Simulation summary

Ca₄Hf₃O₁₀ (No. 64) was studied in r²SCANh, where its calculated smallest direct gap equals 5.00 eV, its crystal density equals 5.649 g/cm³ and its energy above the lowest-energy combination of other phases equals 259 meV atom⁻¹.
Within HSE06, NaCdAs (No. 129) is found to have a calculated smallest direct gap of 0.47 eV.